crystal & space group & theory & result \\
\hline
ordered Zr0.5Ti0.5O2 & I-4m2 & rigid-ion Morse (force field) & C44 52.73 GPa; Poisson's ratio (Voigt–Reuss–Hill average) 0.325; longitudinal wave speed cL in a polycrystal 8.250 km s⁻¹; shear sound speed (polycrystalline) 4.199 km s⁻¹; θD from elastic constants 597.1 K \\
ordered InP0.2As0.8 & R3m & PET-MAD-S 1.6 (machine-learned potential) & C44 21.57 GPa; Poisson's ratio (Voigt–Reuss–Hill average) 0.311; estimated Vickers hardness (empirical correlation) 3.729 GPa; longitudinal wave speed cL in a polycrystal 4.089 km s⁻¹; shear sound speed (polycrystalline) 2.139 km s⁻¹; θD from elastic constants 235.1 K \\